DFT results

[optB88-vdW] cubic CaZn₂In (Fm3̄m, No. 225): density of states within about 0.2 eV of the Fermi level = 0.329 states/eV per atom
[r2SCAN meta-GGA] orthorhombic NiB (Pnma, No. 62): density of states within about 0.2 eV of the Fermi level = 0.377 states/eV per atom, shear modulus (Hill average) = 123.0 GPa, Young's modulus (Hill average) = 320.8 GPa, energy relative to the Cmcm structure = 6.53 meV/atom, Poisson's ratio (Hill average) = 0.304, longitudinal speed of sound in a polycrystal = 7.749 km/s